| compound | space group | system | functional | remark | result |
|---|---|---|---|---|---|
| Mo₄Cr₂S₄AsSe₇ | Cm | middle pair | rVV10 | doubtful | M_tot per cell 0.226 Bohr magnetons; highest spin magnetic moment among all atomic sites 1.372 Bohr magnetons |
| Rb5AgAs2 | R-3m | (11-20) surface, 8.9 Å film | MS1 | - | conduction band minimum below the vacuum level 2.24 eV |
| PdAg4Sn | - | (100) film, about 9 Å thick (on the ordered crystal's own axes), with Ni for the outermost Ag | HSE06 | - | WF 4.73 eV |
| IrSbAs | P2₁/c | - | HSEsol | - | computed smallest valence-to-conduction band gap at the same k-point 1.311 eV |
| SrCa3Pt | Pm-3m | Ag substituting for Pt, 25% Ag | HSE06 | - | density of states within about 0.4 eV of the Fermi energy 0.636 states/eV per atom |
| MgAg₂Cu | Fm3̄m | (110) slab, 4.4 Å film | r2SCAN | - | average distance from each atom to its closest neighbor 2.687 angstrom; slab thickness between the outermost nuclei 2.507 angstrom; smallest interatomic separation 2.647 angstrom |
| L12 NbRu₃ | Pm3̄m | Ta-on-Nb substitution (TaNb), 1 in 8 | LDA | - | density of states within about 0.4 eV of the Fermi energy 1.113 states/eV per atom |
| Pt₄Ag | R3̄m | (0001) slab, 11.6 Å film | r2SCAN+SOC | - | WF 5.80 eV |
| dimagnesium titanate (Mg₂TiO₄) | P4₁22 | Fe-on-Ti substitution (FeTi), 1 in 4 | HSE06 | - | computed HOMO-LUMO gap 3.202 eV; M_tot per cell 2 Bohr magnetons; highest spin magnetic moment among all atomic sites 2.028 Bohr magnetons |
| In4NPAs2 | Pmm2 | - | PET-OMAD-S (machine-learned potential) | - | ΔHf -0.05 eV atom⁻¹ |
| Al₂Si₂O₇ | C2/m | (010) slab, 12.2 Å film | r2SCAN | - | γ_surf 1.34 J/m² |
| Sc4Ru3Rh | Fmmm | - | PBEsol+DMFT | - | computed band gap Eg 0.00 eV |
| SrMg₈Zn₄ | C2/m | neutral antisite Mg on the Zn sublattice (MgZn), 26-atom cell, from the pure elements | r2SCAN | - | ΔEf 0.36 eV |
| La₂CrO₆ | C2/c | (001) slab, 8.0 Å film | HSE06 | - | γ_surf 0.59 J/m² |
| MnAl₂Ge | Cmcm | - | LDA | doubtful: it includes the strain energy of another functional's geometry | ΔHf -0.19 eV atom⁻¹ |
| Cu₂HgSiSe₄ | Pmn2₁ | Te-on-Hg substitution (TeHg), 1 in 4 | PET-OMat-S+D3(BJ) (machine-learned potential) | - | ΔE_sub 1.43 eV |